Task: estimate the RPBE//r²SCAN+rVV10 result for the reaction Cl(g) → Cl(surface) on Cl-covered Ta(110) at a coverage of 19.6 Cl atoms/nm², starting from the clean surface (0.92 nm² cell) (remark: r2SCAN+rVV10 missed its lab check; a rebuilt layer, which a real surface needn't reach).
Answer: avg. reaction energy, zero to current coverage -2.96 eV

Q: What does rev-vdW-DF2//r²SCAN+rVV10 give for the reaction I(g) → I(surface) on bare InP(110) following iodine adsorption, 12.2 × 10¹⁴ cm⁻² I added (1.47 nm² cell) (remark: r2SCAN+rVV10 missed its lab check on metals; a lower structure may exist; a rebuilt layer, which a real surface needn't reach)?
A: The avg. reaction energy, zero to current coverage is -2.03 eV.

Q: What does rev-vdW-DF2//r²SCAN+rVV10 give for the reaction 1/2 I2(g) → I(surface) on I-covered Nb(110) at a coverage of 13.0 I atoms/nm², starting from the clean surface (0.92 nm² cell) (remark: r2SCAN+rVV10 missed its lab check; a rebuilt layer, which a real surface needn't reach)?
A: The avg. reaction energy, zero to current coverage is -1.58 eV and the ΔEr averaged over the coverage interval starting at 9.8 nm⁻² and ending at this coverage is -0.46 eV.

Q: What does r²SCAN+rVV10 give for the reaction Cl(g) → Cl(surface) on Cl-covered Pd(100) at a coverage of 0.8 Cl atoms/nm², starting from the clean surface (1.21 nm² cell) (remark: this method missed its lab check; its electronic state is in doubt; r2SCAN+rVV10's magnetism here may be an artefact)?
A: The avg. reaction energy, zero to current coverage is -3.72 eV.

Q: What does RPBE//r²SCAN+rVV10 give for the reaction 1/2 Cl2(g) → Cl(surface) on Cl/Si(111), coverage 3.9 Cl nm⁻², adsorbed on the clean 2×2 adatom/rest-atom reconstruction (1.53 nm² cell) (remark: r2SCAN+rVV10 missed its lab check on metals)?
A: The avg. reaction energy, zero to current coverage is -2.38 eV and the ΔEr averaged over the coverage interval starting at 2.6 nm⁻² and ending at this coverage is -2.25 eV.

Q: What does r²SCAN+rVV10 give for the reaction 1/2 F2(g) → F(surface) on F-covered Cu(100) at a coverage of 7.9 F atoms/nm², starting from the clean surface (1.01 nm² cell) (remark: this method missed its lab check)?
A: The avg. reaction energy, zero to current coverage is -3.26 eV and the ΔEr averaged over the coverage interval starting at 3.9 nm⁻² and ending at this coverage is -3.21 eV.

Q: What does HSE06//r²SCAN+rVV10 give for the reaction OH(surface) + HCl(g) → Cl(surface) + H2O(g) on α-quartz SiO2(10-10) with 7.6 vicinal silanols per nm², after replacing 0.8 OH per nm² by Cl (1.31 nm² cell) (remark: not checked against measurements)?
A: The avg. reaction energy, zero to current coverage is 0.57 eV.

Task: estimate the r²SCAN+rVV10 result for the reaction 1/2 N2(g) → N(surface) on N-covered Ir(100) at a coverage of 3.4 N atoms/nm², starting from the clean surface (1.18 nm² cell) (remark: this method missed its lab check; a rebuilt layer, which a real surface needn't reach).
Answer: avg. reaction energy, zero to current coverage -0.38 eV and ΔEr averaged over the coverage interval starting at 0.9 nm⁻² and ending at this coverage -0.41 eV

Task: estimate the r²SCAN+rVV10 result for the reaction HF(g) → HF(surface, split or whole) on GaN(0001) (0.75 ML NH₂ and 0.25 ML NH₃ filling the Ga top sites) + 7.6 HF adsorbed per nm² (1.05 nm² cell) (remark: not checked against measurements; the polar slab has an unscreened field).
Answer: avg. reaction energy, zero to current coverage -1.38 eV and ΔEr averaged over the coverage interval starting at 5.7 nm⁻² and ending at this coverage -1.25 eV

Q: What does rev-vdW-DF2//r²SCAN+rVV10 give for the reaction 1/2 Cl2(g) → Cl(surface) on bare In₀.₅Ga₀.₅As(110) following chlorine adsorption, 16.5 × 10¹⁴ cm⁻² Cl added (1.46 nm² cell) (remark: r2SCAN+rVV10 missed its lab check on metals; a rebuilt layer, which a real surface needn't reach; the alloy is an ordered stand-in)?
A: The avg. reaction energy, zero to current coverage is -1.44 eV and the ΔEr averaged over the coverage interval starting at 12.3 nm⁻² and ending at this coverage is -1.17 eV.

Task: estimate the rev-vdW-DF2//r²SCAN+rVV10 result for the reaction O(surface) + 2 HBr(g) → 2 Br(surface) + H2O(g) on rearranged configuration of clean monoclinic ZrO₂(001) after Br-for-O substitution (5.6 O nm⁻², 2 Br per O) (1.07 nm² cell) (remark: not checked against measurements; a rebuilt layer, which a real surface needn't reach).
Answer: avg. reaction energy, zero to current coverage -1.09 eV and ΔEr averaged over the coverage interval starting at 2.8 nm⁻² and ending at this coverage -0.51 eV

Q: What does r²SCAN+rVV10 give for the reaction H(surface) + 1/2 Br2(g) → Br(surface) + 1/2 H2(g) on diamond(100)-(2×1), with one H on each dimer atom, after replacing 4.0 H per nm² by Br (1.01 nm² cell) (remark: this method missed its lab check on metals)?
A: The avg. reaction energy, zero to current coverage is 0.04 eV.